First-principles data

Task: estimate the r²SCAN result for a B–B defect pair (BGa–BGa) in wurtzite gallium nitride (charge +1, C1 symmetry, local vibrational mode: the 4th highest of 13 found about its light atoms) (remark: further local modes may be missing).
Answer: wave number within the harmonic approximation 800 cm⁻¹ and harmonic vibrational wavenumber after ¹¹B → ¹⁰B substitution at both B sites of the defect 826 cm⁻¹

Q: What does LAK on r2SCAN geometries give for an O atom (bonded to 2 In and 2 Zn; 2.98 Å from the defect) at an O vacancy (charge +2; the missing O was bonded to 2 In and 2 Zn; nearest metals In at 2.1 Å, In at 2.2 Å, Zn at 2.4 Å, Zn at 2.7 Å and Zn at 3.3 Å) in amorphous indium zinc oxide with an atomic In:Zn ratio of 1:1 (remark: such values missed their lab check; a learned potential made the glass)?
A: The ¹⁷O quadrupolar coupling constant C_Q is 2.03 MHz.

Q: What does ωB97M-V/SMD//B3LYP-D4 give for the second transition state of Ta-O bond rupture in the wet etching of Ta2O5 by aqueous HF2⁻ (cluster model TaO(OH)2-OTaO(OH)2) (6 further explicit waters, etchant at 1 mol/L, a path on which the metal first binds the new group; at this point: Ta-F forms and 2 H transfers)?
A: The bond order (Wiberg) of the Ta–O linkage to the departing fragment is 0.85, the IAO partial charge of the central Ta is 1.96 e, the q_IAO(leaving O) is -0.83 e and the bond order (Wiberg) of the nascent Ta–F bond is 0.04.

Task: estimate the r2SCAN+rVV10//rev-vdW-DF2 result for Rh(CH2CHCH2)3* + O* → Rh(CH2CHCH2)2* + CH2CH(CH2)O* on Rh(211) predosed to 7.9 O per nm² (1.78 nm² of surface per periodic cell) (remark: the same calculation in rev-vdW-DF2 missed its lab check on clean surfaces' barriers; the layer rearranges into a higher form than its reference, and a lower one may exist; the barrier may be far too high, as the path may not begin at the reactant's lowest pose; the surface itself rearranges; only an estimate, as no saddle converged; the slab's lower magnetic state isn't used).
Answer: activation energy relative to the separately adsorbed reactants 2.44 eV